Calculations on germanium at the Σ5 (001) twist grain boundary in body-centered cubic molybdenum (one solute atom per 0.99 nm²) with GGA-PBEsol (remark: only its sign in r2SCAN was checked against measurements) yield an effect of solute on work of separation, per solute atom, Rice-Wang (positive = cohesion-enhancing, negative = embrittling), without solute rearrangement to other surface sites of -0.98 eV.